At the hybrid DFT (HSE06) level, an O atom (bonded to 2 Si at 1.62 to 1.63 Å with an angle of 146°; 2.3 Å from the defect's centre; 4.5 Å into the amorphous SiO2 from the interface) at an O vacancy (charge 0; 5.6 Å into the amorphous SiO2 from the interface) in a stack of SiO2/Si(001) (model 3) (remark: one small model of the interface) shows a q_IAO(O) in the ground state of -0.93 e.